- Mo1 Na1 O2 [R-3m], +0.75% (11-20) biaxial strain: DFT-LDA density of states N(E) averaged over approximately EF ± 0.2 eV 0.265 states/eV per atom, mean Fermi velocity ⟨vF⟩ 6.287 10⁵ m/s
- Hf1 Nb1 O8 Ti2 [Pm], sheared by +3.6% between the [100] and [010] axes: GGA-PBEsol (remark: doubtful) density of states N(E) averaged over approximately EF ± 0.4 eV 0.338 states/eV per atom, spin polarization around the Fermi energy 31.95 %
- Ga1 In5 N6 [Cm], uniaxial strain ε = -0.8% along [001]: DFT-LDA longest N bond length in the first coordination shell 2.163 Å, average strain perpendicular to the loading direction 0.269 %
- Cl8 Hg1 Rb4 Zn1 [Pm]: r2SCAN meta-GGA (remark: doubtful) hole eff. mass (directional harmonic avg.) 1.369 m0
- Hf1 O6 Pb2 Ti1 [P4/mmm], at a pressure of 3 GPa: r2SCAN meta-GGA volume per atom 13 Å^3/atom
- In4TeSeS2 [P3m1]: SevenNet-0+D3(BJ) (machine-learned potential) (remark: without LO-TO splitting) highest Γ-point phonon frequency 256 cm-1
- Ga2 In1 O6 Sc1 [R3], uniaxial strain ε = -1.2% along [1-100]: GGA-PBEsol volume per atom 11 Å^3/atom
- S4 Se3 Zn7 [R3m], 29% unlike-species pairs, R3m ordering: GGA-PBE CBM effective mass 0.13 m0
- ZrSnS4 [P2/m]: PBE+D3(BJ) heat of formation -1.0 eV per atom
- GeSc2Te4 [I-4m2]: HSE06 hybrid DFT calculated band-gap energy 0.7 eV
- rock-salt ZnO, initial structure: C2/c: GGA-PBE calculated band-gap energy 0.8 eV; vs experimental value: ZnO (wurtzite, P63mc): band gap = 3.37 eV
- Hf3Cr2N5 [R-3m]: MACE-MPA-0 (machine-learned potential) Hill-averaged shear modulus GH 101.4 GPa, VRH Young's modulus 266.3 GPa, elastic stiffness constant C11 392.4 GPa, elastic stiffness constant C12 177.3 GPa, elastic stiffness constant C13 159.8 GPa, elastic stiffness constant C33 360.6 GPa